DFT results

* overall ALD reaction RuO<sub>4</sub>(g) + 4 HCHO(g) → Ru(s) + 4 CO<sub>2</sub>(g) + 4 H<sub>2</sub>(g): CCSD(T) with measured sublimation enthalpies ΔH<sub>r</sub> at 298 K -9.50 eV
* reaction Mo((CH3)3CN)2(N(CH3)2)2(g) + 4 N2H4(g) → Mo(s) + 12 HCN(g) + 17 H2(g): ωB97M(2) with measured sublimation enthalpies (remark: the same calculation in ωB97M-V missed its lab check) ΔH<sub>r</sub> at 298 K 14.23 eV
* reaction Rh(EtCp)(CO)2(g) + 2 N2O(g) → Rh(s) + cyclo[C(CHCH3)CHCHCHCH](g) + 2 CO2(g) + 1/2 H2(g) + 2 N2(g): ωB97M(2) with measured sublimation enthalpies (remark: the same calculation in ωB97M-V missed its lab check) ΔH<sub>r</sub> at 298 K -5.38 eV